amorphous-phase InGaZnO4, O atom (bonded to 1 Ga and 2 Zn; 3.34 Å from the defect) at an O vacancy (charge +2; the missing O was bonded to 1 Ga and 2 Zn; nearest metals Zn at 2.3 Å, Zn at 3.0 Å, Ga at 3.4 Å, Zn at 3.5 Å and Ga at 3.6 Å)
functional: LAK on r2SCAN geometries
remark: such values missed their lab check; a learned potential made the glass; includes a lasting rearrangement of the glass
¹⁷O quadrupole coupling C_Q (eQV_zz/h): 4.32 MHz